{"compound": "Y2Co17", "space_group": "R-3m", "method": "DFT (r2SCAN)", "density [g/cm³]": 8.21, "energy above competing phases [meV/atom]": -15, "cohesive energy [eV/atom]": 4.73, "states at Fermi level [per eV per atom]": 0.89, "experiment": "Y2Co17 (Th2Ni17 type, P63/mmc): density = 8.003 g/cm³ (X-ray density)"}
{"compound": "Cs2AgGaBr6", "space_group": "R-3m", "method": "r²SCAN+rVV10", "density [g/cm³]": 4.82, "energy above competing phases [meV/atom]": 39, "cohesive energy [eV/atom]": 2.98}
{"compound": "MgFeSi2O6", "space_group": "I4/m", "method": "r²SCAN+U", "density [g/cm³]": 3.33, "energy above competing phases [meV/atom]": 76}
{"compound": "NaHS (sodium hydrogen sulfide)", "space_group": "P3112", "method": "DFT (r2SCAN)", "density [g/cm³]": 1.61, "cohesive energy [eV/atom]": 2.92, "experiment": "NaHS (R-3m): density = 1.79 g/cm³ (given as specific gravity)"}
{"compound": "SrGeN2", "space_group": "I-42d", "method": "DFT (r2SCAN)", "density [g/cm³]": 5.46, "energy above competing phases [meV/atom]": 23, "cohesive energy [eV/atom]": 4.52}
{"compound": "BiScF6", "space_group": "Imma", "method": "DFT-PBE", "density [g/cm³]": 3.09, "energy above competing phases [meV/atom]": 34, "cohesive energy [eV/atom]": 4.86}
{"compound": "RbZn4As3", "space_group": "R-3m", "method": "r²SCAN+rVV10", "density [g/cm³]": 5.36, "energy above competing phases [meV/atom]": 23, "cohesive energy [eV/atom]": 2.45}
{"compound": "ν-dysprosium borate", "method": "DFT-PBE", "density [g/cm³]": 6.41, "energy above competing phases [meV/atom]": 26, "experiment": "density = 7.113 g/cm³ (χ-DyBO3 (triclinic), polymorph made under high pressure)"}